r2SCAN+rVV10 run on SrTa2O6(001) on Bi2Sn2O7(110) finished: work of separation = 1.07 J/m², shortest distance across = 2.02 Å, interface dipole = -0.188 eV